Computed values

1. Y6In2CN (space group P4/mmm): SevenNet-0 (machine-learned potential) second-order elastic constant C44 27.46 GPa, Poisson's ratio (Hill) 0.305, longitudinal acoustic velocity (polycrystalline average) 4.577 km/s, polycrystalline transverse sound velocity 2.424 km/s, θ_D from the mean sound velocity 282.0 K
2. Ta3Ni2 (space group I4/mmm): EAM (force field) second-order elastic constant C44 58.86 GPa, Poisson's ratio (Hill) 0.392
3. HfZr4N4 (space group I4/m): PET-OMat-S (machine-learned potential) second-order elastic constant C44 109.5 GPa, Poisson's ratio (Hill) 0.251, longitudinal acoustic velocity (polycrystalline average) 6.681 km/s, polycrystalline transverse sound velocity 3.850 km/s, θ_D from the mean sound velocity 535.7 K
4. SmAuO2 (space group R-3m): MACE-MPA-0 (machine-learned potential) second-order elastic constant C44 15.27 GPa, Poisson's ratio (Hill) 0.371, longitudinal acoustic velocity (polycrystalline average) 4.054 km/s, polycrystalline transverse sound velocity 1.837 km/s, θ_D from the mean sound velocity 235.5 K
5. CuTa2Sb3 (space group P-4m2): PET-OMAD-S (machine-learned potential) second-order elastic constant C44 84.63 GPa, Poisson's ratio (Hill) 0.268, longitudinal acoustic velocity (polycrystalline average) 4.551 km/s, polycrystalline transverse sound velocity 2.561 km/s, θ_D from the mean sound velocity 316.6 K
6. MnCoZrSi2 (space group I-4m2): DFT (r2SCAN) (remark: doubtful) second-order elastic constant C44 95.03 GPa, orbital magnetic moment μ_L of the most magnetic species 0.023 μ_B, Poisson's ratio (Hill) 0.268, longitudinal acoustic velocity (polycrystalline average) 6.686 km/s, polycrystalline transverse sound velocity 3.763 km/s, θ_D from the mean sound velocity 512.7 K
7. AgMn2GaTe4 (space group I-42m): MACE-MPA-0 (machine-learned potential) (remark: not the ground state) second-order elastic constant C44 18.43 GPa, Poisson's ratio (Hill) 0.348, longitudinal acoustic velocity (polycrystalline average) 3.289 km/s, polycrystalline transverse sound velocity 1.586 km/s, θ_D from the mean sound velocity 166.9 K
8. Co2PdFe9 (space group P4/mmm): EAM (force field) second-order elastic constant C44 115.8 GPa, Poisson's ratio (Hill) 0.322, longitudinal acoustic velocity (polycrystalline average) 5.718 km/s, polycrystalline transverse sound velocity 2.928 km/s, θ_D from the mean sound velocity 429.0 K
9. Sb4SeS2 (space group R-3m): DFT-LDA second-order elastic constant C44 41.68 GPa, Poisson's ratio (Hill) 0.268
10. Ti2MoAl (space group P4/mmm): MACE-MPA-0 (machine-learned potential) second-order elastic constant C44 72.27 GPa, Poisson's ratio (Hill) 0.284, longitudinal acoustic velocity (polycrystalline average) 6.434 km/s, polycrystalline transverse sound velocity 3.535 km/s, θ_D from the mean sound velocity 462.5 K
11. Mg2SnS4 (space group P-3m1): MACE-MPA-0 (machine-learned potential) second-order elastic constant C44 21.11 GPa, Poisson's ratio (Hill) 0.298, longitudinal acoustic velocity (polycrystalline average) 4.982 km/s, polycrystalline transverse sound velocity 2.671 km/s, θ_D from the mean sound velocity 315.6 K
12. Ni7Mg (space group Fm-3m): DFT (PBEsol) second-order elastic constant C44 130.6 GPa, highest spin moment of any atom 0.440 μ_B, Poisson's ratio (Hill) 0.301, longitudinal acoustic velocity (polycrystalline average) 6.074 km/s, polycrystalline transverse sound velocity 3.243 km/s, θ_D from the mean sound velocity 486.6 K
13. Ta3V2CN4 (space group P3m1): PET-OMat-S (machine-learned potential) second-order elastic constant C44 168.3 GPa, Poisson's ratio (Hill) 0.236, longitudinal acoustic velocity (polycrystalline average) 7.147 km/s, polycrystalline transverse sound velocity 4.201 km/s, θ_D from the mean sound velocity 639.5 K
14. La2NiGa4Ge2 (space group I4/mmm): MACE-MPA-0 (machine-learned potential) second-order elastic constant C44 31.22 GPa, Poisson's ratio (Hill) 0.257, longitudinal acoustic velocity (polycrystalline average) 4.171 km/s, polycrystalline transverse sound velocity 2.386 km/s, θ_D from the mean sound velocity 285.5 K
15. Pt2Ag3 (space group R-3m): SevenNet-l3i5 (machine-learned potential) second-order elastic constant C44 21.31 GPa, Poisson's ratio (Hill) 0.375, longitudinal acoustic velocity (polycrystalline average) 3.720 km/s, polycrystalline transverse sound velocity 1.662 km/s, θ_D from the mean sound velocity 217.8 K
16. Sc2ZnSb4 (space group P-4m2): PET-MAD-S 1.6 (machine-learned potential) second-order elastic constant C44 30.34 GPa, Poisson's ratio (Hill) 0.302, longitudinal acoustic velocity (polycrystalline average) 3.966 km/s, polycrystalline transverse sound velocity 2.112 km/s, θ_D from the mean sound velocity 243.1 K
17. Ta2In3 (space group P4/m): MACE-MPA-0 (machine-learned potential) second-order elastic constant C44 55.37 GPa, Poisson's ratio (Hill) 0.372, longitudinal acoustic velocity (polycrystalline average) 3.833 km/s, polycrystalline transverse sound velocity 1.732 km/s, θ_D from the mean sound velocity 214.0 K
18. Cd8Ge (space group I4/mmm): PET-MAD-S 1.6 (machine-learned potential) second-order elastic constant C44 0.57 GPa, Poisson's ratio (Hill) 0.468
19. Cr2CdC (space group R3m): MACE-MPA-0 (machine-learned potential) second-order elastic constant C44 58.12 GPa, Poisson's ratio (Hill) 0.296, longitudinal acoustic velocity (polycrystalline average) 5.976 km/s, polycrystalline transverse sound velocity 3.216 km/s, θ_D from the mean sound velocity 459.1 K
20. ZnPbTe2 (space group P4/mmm): PET-OMAD-S (machine-learned potential) second-order elastic constant C44 12.62 GPa, Poisson's ratio (Hill) 0.306, longitudinal acoustic velocity (polycrystalline average) 3.118 km/s, polycrystalline transverse sound velocity 1.650 km/s, θ_D from the mean sound velocity 179.5 K
21. MgAu2In (space group Fm-3m): DFT (PBEsol) second-order elastic constant C44 43.27 GPa, Poisson's ratio (Hill) 0.414
22. La2RhGa4Ge2 (space group I4/mmm): MACE-MPA-0 (machine-learned potential) second-order elastic constant C44 39.52 GPa, Poisson's ratio (Hill) 0.244, longitudinal acoustic velocity (polycrystalline average) 4.361 km/s, polycrystalline transverse sound velocity 2.538 km/s, θ_D from the mean sound velocity 300.1 K
23. Ba3La6CoIr2 (space group P-31m): MACE-MPA-0 (machine-learned potential) second-order elastic constant C44 8.57 GPa, Poisson's ratio (Hill) 0.307, longitudinal acoustic velocity (polycrystalline average) 2.523 km/s, polycrystalline transverse sound velocity 1.331 km/s, θ_D from the mean sound velocity 130.5 K
24. ScSiTe3 (space group P-31m): PET-OMAD-S+D3(BJ) (machine-learned potential) second-order elastic constant C44 22.23 GPa, Poisson's ratio (Hill) 0.242
25. MgHgPb2P4 (space group I-4): DFT (r2SCAN) second-order elastic constant C44 35.38 GPa, Poisson's ratio (Hill) 0.301, longitudinal acoustic velocity (polycrystalline average) 3.892 km/s, polycrystalline transverse sound velocity 2.077 km/s, θ_D from the mean sound velocity 231.2 K
26. UNi2Si2 (space group P4/nmm): PET-OMat-S (machine-learned potential) second-order elastic constant C44 86.22 GPa, Poisson's ratio (Hill) 0.313, longitudinal acoustic velocity (polycrystalline average) 4.975 km/s, polycrystalline transverse sound velocity 2.595 km/s, θ_D from the mean sound velocity 352.9 K
27. SrCaSn2O6 (space group P4/mmm): MACE-MPA-0 (machine-learned potential) second-order elastic constant C44 70.74 GPa, Poisson's ratio (Hill) 0.262, longitudinal acoustic velocity (polycrystalline average) 6.758 km/s, polycrystalline transverse sound velocity 3.840 km/s, θ_D from the mean sound velocity 531.6 K
28. CaIn (space group Pm-3m): DFT-LDA second-order elastic constant C44 43.84 GPa, Poisson's ratio (Hill) 0.272
29. Ti2Pd4Ni2B (space group I4/mmm): MACE-MPA-0 (machine-learned potential) (remark: doubtful: the cell is unstable against strain in DFT) second-order elastic constant C44 23.66 GPa, Poisson's ratio (Hill) 0.394, longitudinal acoustic velocity (polycrystalline average) 4.872 km/s, polycrystalline transverse sound velocity 2.036 km/s, θ_D from the mean sound velocity 287.6 K
30. InAg6Al (space group P4/mmm): SevenNet-l3i5 (machine-learned potential) second-order elastic constant C44 12.58 GPa, Poisson's ratio (Hill) 0.438, longitudinal acoustic velocity (polycrystalline average) 3.406 km/s, polycrystalline transverse sound velocity 1.133 km/s, θ_D from the mean sound velocity 145.8 K
31. Ti6MoFe (space group I4/mmm): EAM (force field) second-order elastic constant C44 86.78 GPa, Poisson's ratio (Hill) 0.355, longitudinal acoustic velocity (polycrystalline average) 5.747 km/s, polycrystalline transverse sound velocity 2.725 km/s, θ_D from the mean sound velocity 358.9 K
32. SrScSb (space group I4/mmm): SevenNet-l3i5 (machine-learned potential) second-order elastic constant C44 18.08 GPa, Poisson's ratio (Hill) 0.306, longitudinal acoustic velocity (polycrystalline average) 3.801 km/s, polycrystalline transverse sound velocity 2.010 km/s, θ_D from the mean sound velocity 214.6 K